Computed values

r2SCAN with spin–orbit coupling run on Ba3TiAs4 (Pnma) finished: r2SCAN-calculated gap including spin-orbit effects = 0.73 eV